DFT results

DFT (r2SCAN) run on MnRh₄ in I4/m, No. 87 finished: RMS Fermi velocity v_F,rms = 2.58 10⁵ m/s, unscreened plasma frequency along a = 3.66 eV, b-axis plasma energy ħω_p = 3.66 eV, c-axis plasma frequency = 4.13 eV
DFT (r2SCAN) run on wurtzite-stannite Cu₂MgSnS₄ finished: E_f = -0.7 eV atom⁻¹
DFT (r2SCAN) run on LiMgPt₂Al₂ in P3̄m1, No. 164 finished: E_f = -0.9 eV atom⁻¹
DFT (r2SCAN) run on Rh₂Pt (013) surface in Pnma, No. 62 finished: surface energy = 2.0 J/m²
r2SCAN+rVV10 run on tetragonal CaTiO₃ perovskite finished: theoretical density = 4.07 g/cc, signed distance to the hull of all other phases (positive above) = 19 meV atom⁻¹, atomisation energy per atom = 6.62 eV atom⁻¹; vs experimental value: CaTiO3 (orthorhombic phase II, Pnma): density 4.1 g/cm³ (298 K)
RPBE run on Sr₂Rh₃Cu (101̄1) surface in R3̄m, No. 166 finished: CO adsorption energy (RPBE) = -2.50 eV
DFT (r2SCAN) run on Ag₄Bi₂O₅ in Pnna, No. 52 finished: theoretical density = 8.48 g/cc, signed distance to the hull of all other phases (positive above) = 6 meV atom⁻¹, atomisation energy per atom = 3.42 eV atom⁻¹
DFT (r2SCAN) run on Pr3CdN in Pm-3m, (110) surface finished: surface energy = 1.0 J/m²
HSE06+D3 run on Ag₂GeTe₂Se in Cmc2₁, No. 36 finished: calculated VBM–CBM gap = 0.7 eV
DFT (r2SCAN) run on NiIr₈ in I4/mmm, No. 139 finished: bulk modulus = 358 GPa
MS2 run on BaPdSi in P2₁3, No. 198, hydrogen interstitial (Hᵢ) finished: M_tot(host cell + one H atom) − M_tot(host cell) = 0.00 μ_B
DFT (r2SCAN) run on HfGe in Pnma, No. 62 finished: shear modulus of elasticity = 73 GPa, tensile modulus = 185 GPa